Within r²SCAN, ZnO in P6₃mc (wurtzite structure, under a constant hydrostatic pressure of 4 GPa, in tension along [0001], other stresses relaxed, stress and strain counted from the hydrostatic state) is found to have a shortest Zn–O bond length at peak stress among bonds present in the unstrained crystal of 1.98 angstrom and a maximum Zn–O bond length at peak stress (bonds as defined in the unstrained crystal) of 2.20 angstrom.